{"compound": "hexagonal GeSb4Te7", "space_group": "P-3m1", "system": "+1.2% biaxial strain in the (0001) plane", "method": "rev-vdW-DF2", "remark": "doubtful: the gap is so narrow that the bands may be crossed or inverted", "theoretical bandgap energy [eV]": 0.06, "lab value": "GeSb4Te7 (amorphous): optical gap = 0.5 eV (film, optical transmission)"}
{"compound": "In2GaPAs2", "space_group": "Immm, No. 71", "method": "PET-OMat-S (machine-learned potential)", "B_0 [GPa]": 60}
{"compound": "ordered Ta0.5Nb0.5P", "space_group": "Imm2, No. 44", "method": "LDA", "remark": "without LO-TO splitting", "highest-frequency Γ mode without LO–TO splitting [cm-1]": 410}
{"compound": "sodium tetrathioantimonate", "space_group": "I-43m, No. 217", "system": "+2% uniaxial strain along [111]", "method": "PBEsol", "lowest zone-centre optic mode frequency (negative when imaginary) [cm-1]": 59.31, "mean electronic dielectric constant ε_∞": 5.068, "static refractive index n(0) averaged over directions": 2.251}
{"compound": "Ti3VSi2Ge2", "space_group": "Pmmm", "method": "r²SCAN", "lattice parameter along the a axis [Å]": 3.579, "b lattice parameter [Å]": 4.435, "cell length c [Å]": 7.463, "density [g/cm^3]": 5.550, "nearest-neighbor distance averaged over all atoms [Å]": 2.574, "shortest V–neighbor distance in the first coordination shell [Å]": 2.551}
{"compound": "ScLa2InO6", "space_group": "R3", "method": "PBE", "m_e* [m_0]": 0.62}
{"compound": "TaZrSi2O8", "space_group": "Amm2", "system": "at 1.5 GPa", "method": "r²SCAN", "remark": "doubtful", "N(E) within ~0.4 eV of E_F [states/eV per atom]": 0.291}
{"compound": "WCo7 intermetallic", "space_group": "Pmm2, No. 25", "method": "LDA", "total magnetic moment per atom [Bohr magnetons per atom]": 1.01}